Simulation summary

crystal, space group, system, functional, remark, result
Y2S3, Pnma, -, r²SCAN+SOC, -, valence-band spin-splitting energy 0.00 meV; spin-splitting coefficient αVB 0.00 eV Å; energy separation of the spin-split conduction bands 0.00 meV; linear spin-splitting coefficient of the conduction band 0.00 eV Å
tetragonal AgGeBO4, I-4, -, DFT-r2SCAN, -, stiffness coefficient c16 -1.0 GPa
cubic Nb3Au, Pm-3n, -, DFT-r2SCAN, -, Curie temperature TC 31 K; magnetic transition temperature from mean-field theory (MFT) 34 K; Curie–Weiss temperature 34 K; magnon energy bandwidth 115 meV
hexagonal Sc5Zr, P-62m, -, DFT-r2SCAN, "metallic, and in good metals electrons carry most of the heat", bulk modulus divided by modulus of rigidity 1.71; vl 5.54 km s⁻¹; transverse elastic wave velocity vt 3.17 km s⁻¹; average sound speed v_avg 3.53 km s⁻¹; TD 362 K; glass limit of κ_lat 0.78 W/mK
orthorhombic Cs2NiAuO4, Fdd2, -, r²SCAN+U+rVV10, -, average volume per atom 24 A^3/atom
orthorhombic YAlO3, Imma, -, DFT-r2SCAN, -, mean atoms-in-molecules (AIM) basin volume for Y 12.0 Å^3; mean atoms-in-molecules (AIM) basin volume for Al 3.0 Å^3; mean atoms-in-molecules (AIM) basin volume for O 11.9 Å^3
rhombohedral Nb5Al2C3, R-3m, -, DFT-r2SCAN, -, bulk resistivity times mean free path along the axis where the product is largest 118 ×10⁻¹⁶ Ω m²
hexagonal Ba2Mg6Sn3, P-62m, -, DFT-r2SCAN, -, bulk resistivity times mean free path along the axis where the product is largest 85.6 ×10⁻¹⁶ Ω m²
hexagonal LaZn5, P6/mmm, -, DFT-r2SCAN, -, stiffness coefficient c11 117 GPa; stiffness coefficient c12 67.9 GPa; stiffness coefficient c13 51.6 GPa; stiffness coefficient c33 158 GPa; stiffness coefficient c44 59.6 GPa
tetragonal Sc2Ni4GaSi3, P-4m2, -, DFT-r2SCAN, -, ratio of absorption cross-section to particle volume for a small sphere suspended in water at wavelengths of 400 to 700 nm 19 μm²/μm³; ratio of absorption cross-section to particle volume for a small sphere suspended in water at wavelengths of 700 to 1350 nm 7.3 μm²/μm³
VZn2Ga, P4/mmm, -, DFT-r2SCAN, "metallic, and in good metals electrons carry most of the heat", electron thermal conductivity ke at 300 K (WF law) 86 W/mK; bulk modulus divided by modulus of rigidity 1.36; vl 5.42 km s⁻¹; transverse elastic wave velocity vt 3.30 km s⁻¹; average sound speed v_avg 3.64 km s⁻¹; TD 452 K; glass limit of κ_lat 1.2 W/mK
orthorhombic V2Co3Ga3, Immm, -, DFT-r2SCAN, -, incompressibility 162 GPa
Pd6Au5Al, Immm, -, DFT-r2SCAN, -, calculated band gap with SOC 0.00 eV
Ag3Au2Zn4, C2/m, -, DFT-r2SCAN, -, CIE L* 90; a* (CIELAB colour) 10; CIE b* 23; CIELAB chroma C* 25
cubic CuZr4S8, F-43m, -, DFT-r2SCAN, -, interband imaginary permittivity ε″ at 0.5 eV 1.4; interband imaginary permittivity ε″ at 0.75 eV 0.60; interband imaginary permittivity ε″ at 1 eV 0.97; interband imaginary permittivity ε″ at 1.25 eV 1.7; interband imaginary permittivity ε″ at 1.5 eV 1.4; interband imaginary permittivity ε″ at 2 eV 8.8
orthorhombic CsYBeTe3, Cmcm, -, r²SCAN+rVV10, -, Bader partial charge averaged over Cs sites 0.79 e; Bader partial charge averaged over Y sites 1.86 e; Bader partial charge averaged over Be sites 1.52 e; Bader partial charge averaged over Te sites -1.39 e
tetragonal YCuZnSi2, I-4m2, -, DFT-r2SCAN, -, E_f -0.5 eV/atom
monoclinic Hf3Cu2Al4, C2/m, -, DFT-r2SCAN, -, "plasma energy 3.79 eV; vF,rms 4.69 ×10⁵ m/s; ρλ 17.4 ×10⁻¹⁶ Ω m²; smallest intraband plasma frequency 2.91 eV; plasma frequency along the direction where it is highest 4.99 eV; resistivity scaling figure of merit ρλ for the best axis 11.7 ×10⁻¹⁶ Ω m²"
orthorhombic C5H4BrNO3, Pna21, -, r²SCAN+rVV10, -, shortest C–H distance 1.08 Å; shortest O–N distance 1.23 Å; shortest C–O distance 1.35 Å; shortest C–Br distance 1.98 Å
Sr3Ir2Zn4, C2/m, -, DFT-r2SCAN, -, bare Drude plasma energy 3.19 eV; smallest principal value of unscreened ħω_p 2.56 eV; lowest plasmon energy 11.59 eV; Q_LSP (−ε′/ε″) at 633 nm 0.23; solar-weighted absorptance of an optically thick sample 43 %; VLT (10 nm film) 30 %
tetragonal YMnCuGe2, I-4m2, -, DFT-r2SCAN, -, shortest Cu–Ge distance 2.47 Å; shortest Mn–Ge distance 2.47 Å; shortest Y–Ge distance 3.12 Å
tetragonal Mg2Ir5GaSi2, P4/mbm, -, DFT-r2SCAN, -, width of the energy range where the principal components of Re ε differ in sign 0.00 eV; average interband dielectric loss factor ε″ over the 800–2500 nm band 35
monoclinic Ga2PaCl8, C2/m, -, r²SCAN+rVV10, -, electron effective mass along the c axis 4.2 m0
tetragonal MgIn5Sn, P4/mmm, -, DFT-r2SCAN, -, mean atoms-in-molecules (AIM) basin volume for Mg 8.6 Å^3; mean atoms-in-molecules (AIM) basin volume for In 29.1 Å^3; mean atoms-in-molecules (AIM) basin volume for Sn 31.6 Å^3
YSc2Mg8, C2/m, -, DFT-r2SCAN, -, ratio of absorption cross-section to particle volume for a small sphere suspended in water at wavelengths of 400 to 700 nm 20 μm²/μm³; ratio of absorption cross-section to particle volume for a small sphere suspended in water at wavelengths of 700 to 1350 nm 4.3 μm²/μm³
trigonal La3N2, P-3m1, -, r²SCAN+rVV10, -, EFG Vzz (N) 0.40 ×10²¹ V/m²; EFG asymmetry parameter η at the N site 0.00; N quadrupolar coupling constant CQ (absolute value) 0.199 MHz; highest N NQR frequency 0.149 MHz
tetragonal Ba2PdBi5, I4mm, -, r²SCAN+rVV10, -, Bader partial charge averaged over Ba sites 1.24 e; Bader partial charge averaged over Pd sites -0.60 e; Bader partial charge averaged over Bi sites -0.38 e
orthorhombic La3Rh4In4, Immm, -, DFT-r2SCAN, -, mean atoms-in-molecules (AIM) basin volume for La 22.1 Å^3; mean atoms-in-molecules (AIM) basin volume for Rh 24.4 Å^3; mean atoms-in-molecules (AIM) basin volume for In 21.1 Å^3
tetragonal Ge, P43212, -, DFT-HSE06, -, calculated energy gap 0.9 eV
monoclinic CaY3Ru, P21/m, Mössbauer signal from 99Ru nuclei, DFT-r2SCAN, -, Ru IS vs. Ru metal 0.21 mm/s; e²qQ for Ru -0.44 mm/s; EFG Vzz (Ru) -5.72 ×10²¹ V/m²; EFG asymmetry parameter η at the Ru site 0.29
tetragonal YCuZnGe2, I-4m2, -, DFT-r2SCAN, -, shortest Ge–Ge distance 2.47 Å; shortest Cu–Ge distance 2.48 Å; shortest Zn–Ge distance 2.48 Å; shortest Y–Ge distance 3.12 Å
rhombohedral InGe6Te8, R-3, -, r²SCAN+rVV10, -, shear modulus 9.4 GPa; Young's modulus 25.0 GPa; Poisson's ratio 0.32; ρ 5.71 g/cm3; bulk modulus B 19.8 GPa; universal elastic anisotropy (AU) 3.0